amorphous InGaZnO4 quenched at 270 K/ps, O atom (bonded to 2 In and 2 Zn; to 1 In and 2 Zn without the defect; 1.89 Å from the defect) at an O vacancy (charge 0; the missing O was bonded to 1 In, 1 Ga and 2 Zn; nearest metals Zn at 1.7 Å, Zn at 1.7 Å, Ga at 1.7 Å, In at 2.4 Å and In at 3.4 Å) by HSE06 on r2SCAN geometries (remark: such values missed their lab check; a learned potential made the glass; includes a lasting rearrangement of the glass) => nuclear quadrupole coupling constant C_Q of ¹⁷O -2.22 MHz